slab model of the orthorhombic Pca21 Hf0.5Zr0.5O2 (111) surface (free-standing, 8 cation layers), polar axis c, Hf and Zr in alternate planes, with 4 × (O replaced by 2 F) on each face per 45 Å² cell by r2SCAN+rVV10 (remark: not checked against measurements; includes the effect of the field from its faces' net charge) → surface excess stress per side of the slab, parallel to the 7.14 Å cell axis (negative if compressive) -0.66 N/m, excess in-plane normal force per unit width per face perpendicular to the 7.14 Å cell edge (positive in tension) 0.69 N/m, magnitude of the excess shear stress per face along the 7.14 Å cell edge 0.56 N/m